1. C15H10CsNO4 (#4): r2SCAN+rVV10 electron mass within layers 14 m_e, electron density of states mass 12 m_e, effective density of conduction states at 300 K 9.8e+20 per cm³, distance to the next conduction band 0.00 eV, hole mass 5.7 m_e, hole mass within layers 4.1 m_e
2. BaPd2InGa (#129): DFT-r2SCAN resistivity times mean free path along worst axis 35.5 ×10⁻¹⁶ Ω m²
3. SrZnAs2 (#139): DFT-r2SCAN wavelength (dip in reflectance) 590 nm, reflectance (dip in reflectance) 18 %
4. BiMnIn2S6 (#2): DFT-r2SCAN volume 24.1 Å³ per atom
5. Nb2Rh9Zn (P4/mmm): DFT-r2SCAN states at the Fermi level per eV per atom of its element (Nb 4d) 0.44, states at the Fermi level per eV per atom of its element (Rh 4d) 0.69, states at the Fermi level per eV per atom of its element (Zn 3d) 0.030
6. tetragonal BaNi2As2 (I4/mmm): DFT-r2SCAN interband ε2 (3 eV) 4.6, interband ε2 (5 eV) 7.4
7. NbIrSi (#62): DFT-r2SCAN (remark: metallic, and in good metals electrons carry most of the heat) bulk over shear modulus 1.96, longitudinal sound speed 6.13 km/s, transverse sound speed 3.38 km/s, mean sound speed 3.77 km/s, Debye temperature 457 K, minimum lattice thermal conductivity 1.2 W/(m K)
8. ScPt6Zn5 (#65): DFT-r2SCAN electrons per atom (filled shells, Sc 3d) 1.9, band centre from the Fermi level (filled shells, Sc 3d) -3.40 eV, electrons per atom (filled shells, Pt 5d) 9.2, band centre from the Fermi level (filled shells, Pt 5d) -3.55 eV, electrons per atom (filled shells, Zn 3d) 10, band centre from the Fermi level (filled shells, Zn 3d) -7.49 eV
9. EuPdCd (#62): DFT-r2SCAN colour CIELAB (L*) 78, colour CIELAB (a*) 1, colour CIELAB (b*) 4, colour CIELAB (C*) 4
10. Sr2In2Ga (C2/m): DFT-r2SCAN states at the Fermi level 0.34 per eV per atom
11. MgZn5 (#191): DFT-r2SCAN colour CIELAB (L*) 86, colour CIELAB (a*) 3, colour CIELAB (b*) -5, colour CIELAB (C*) 5
12. BaCm2O4 (#62): DFT-r2SCAN electrons per atom (filled shells, O 2p) 4.9, band centre from the valence band top (filled shells, O 2p) -2.62 eV
13. CsCrP2Se7 (#5): r2SCAN+rVV10 electron mass (at 7° from the normal to the bc plane) 0.66 m_e, electron mass (along b) 1.1 m_e, electron mass (at 7° from c) 4.7 m_e
14. anti-bixbyite Ca3N2: DFT-r2SCAN distance to the next valence band 0.00 eV
15. Ti8Ga4CN3 (#164): DFT-r2SCAN mean interband ε2 from 800 to 2500 nm 30
16. Ni3ZnN (Pm-3m): DFT-r2SCAN interband ε2 (3 eV) 11, interband ε2 (5 eV) 12
17. Pd4CuTe (#63): DFT-r2SCAN interband ε2 (0.5 eV) 83, interband ε2 (0.75 eV) 63, interband ε2 (1 eV) 47, interband ε2 (1.25 eV) 39, interband ε2 (1.5 eV) 28, interband ε2 (2 eV) 21
18. C7H7NO5S (#2): r2SCAN+rVV10 hole mass (at 11° from a) 2.0 m_e, hole mass (at 13° from the normal to the ac plane) 20 m_e
19. CdGa4Sb4S (#160): r2SCAN+rVV10 shifted to the HSE06 gap refractive index at 589 nm (across c) 4.38, refractive index at 589 nm (along c) 3.99
20. Cu4HfSe4 (#121): DFT-r2SCAN energy above hull 48 meV/atom, cohesive energy 4.14 eV/atom, density 6.68 g/cm³, formation energy with spin-orbit coupling -0.575 eV/atom
21. SrTiF6·2H2O (#14): r2SCAN with spin–orbit coupling valence spin splitting 0.00 meV, valence spin splitting coefficient α 0.00 eV Å, conduction spin splitting 0.00 meV, conduction spin splitting coefficient α 0.00 eV Å
22. Cu4Au2Al (#139): DFT-r2SCAN electrons per atom (filled shells, Cu 3d) 9.8, band centre from the Fermi level (filled shells, Cu 3d) -2.91 eV, electrons per atom (filled shells, Au 5d) 9.7, band centre from the Fermi level (filled shells, Au 5d) -5.29 eV, electrons per atom (filled shells, Al 3p) 2.8, band centre from the Fermi level (filled shells, Al 3p) -4.27 eV
23. Hf2Pt2AlBi (I-42d): DFT-r2SCAN energy above hull 0.0 meV/atom, cohesive energy 5.96 eV/atom, density 12.88 g/cm³, formation energy with spin-orbit coupling -0.944 eV/atom
24. TiPdAg2 (#99): DFT-r2SCAN log moment slope with log volume 1.05, hydrostatic bulk modulus 120 GPa
25. RbPbInBr6 (#163): r2SCAN+rVV10 mean Bader basin volume (Rb) 29.5 Å³, mean Bader basin volume (Pb) 25.9 Å³, mean Bader basin volume (In) 15.2 Å³, mean Bader basin volume (Br) 42.3 Å³
26. RhBe (#221): DFT-r2SCAN electrons per atom (filled shells, Rh 4d) 8.2, band centre from the Fermi level (filled shells, Rh 4d) -2.50 eV
27. MnUSe3 (#63): DFT-r2SCAN electrons per atom (filled shells, Mn 3d) 5.3, band centre from the valence band top (filled shells, Mn 3d) -3.18 eV, electrons per atom (filled shells, U 6d) 2.3, electrons per atom (filled shells, U 5f) 2.9, band centre from the valence band top (filled shells, U 5f) -0.91 eV, electrons per atom (filled shells, Se 4p) 4.6
28. BaPt2InSn (#129): DFT-r2SCAN absorption of a small sphere in water (400 to 700 nm) 29 μm²/μm³, absorption of a small sphere in water (700 to 1350 nm) 4.3 μm²/μm³
29. Sr3Ag2Zn2P4 (#164): DFT-r2SCAN bulk modulus 64 GPa
30. Ba2PdAu3Al4 (#115): DFT-r2SCAN states at the Fermi level per eV per atom of its element (Ba 5d) 0.67, states at the Fermi level per eV per atom of its element (Pd 4d) 0.20, states at the Fermi level per eV per atom of its element (Au 5d) 0.098, states at the Fermi level per eV per atom of its element (Al 3p) 0.71
31. YbCu2Si2 (#139): DFT-r2SCAN elastic constant (C11) 203 GPa, elastic constant (C12) 37.3 GPa, elastic constant (C13) 79.3 GPa, elastic constant (C33) 204 GPa, elastic constant (C44) 77.1 GPa, elastic constant (C66) 55.0 GPa
32. RbNa2In3I6 (#12): r2SCAN+rVV10 nearest neighbours (Na–I) 3.14 Å, nearest neighbours (In–I) 3.25 Å, nearest neighbours (Rb–I) 3.51 Å